DFT results

* CuGeAsSe [R3m], (11-20) surface, 7.9 Å film: DFT (r2SCAN) surface energy 0.55 J/m2
* RbK3Sn2I12 [P1]: MACE-MPA-0 (machine-learned potential) shear modulus (Hill average) 2.37 GPa, Young's modulus (Hill average) 6.51 GPa, highest zone-centre vibration of the computed cell 144.9 cm⁻¹, energy of mixing from K2SnI6 and Rb2SnI6 in the P21/c structure 0.566 meV/atom, Poisson's ratio (Hill average) 0.371, longitudinal speed of sound in a polycrystal 1.700 km/s
* AuCu5 [Cmmm], (100) surface, 3.7 Å film: DFT (r2SCAN) density of states within about 0.2 eV of the Fermi level 0.293 states/eV per atom
* Co$_{2}$AgCu(11$\bar{2}$0) surface [R3m], thickness t = 6.5 Å: r²SCAN+rVV10 (remark: doubtful: it includes the strain energy of another functional's geometry) surface energy 1.81 J/m2
* CaIr$_{4}$Si$_{2}$(001) surface [P4$_{2}$/mnm], thickness t = 9.6 Å: hybrid DFT (HSE06) (remark: doubtful: it includes the strain energy of another functional's geometry) surface energy 2.40 J/m2
* Sr$_{2}$Pd$_{4}$AuGa$_{3}$ [P$\bar{4}$m2]: r²SCAN+SOC density of states within about 0.4 eV of the Fermi level 0.439 states/eV per atom
* Ge3Si2 [I41/amd], neutral Ge interstitial, 30-atom cell, Ge-rich: hybrid DFT (HSE06) (remark: doubtful: it includes the strain energy of another functional's geometry) formation energy 4.04 eV
* Pd$_{8}$AuSn$_{2}$(001) surface [Immm], thickness t = 12.0 Å: rev-vdW-DF2 density of states within about 0.2 eV of the Fermi level 0.533 states/eV per atom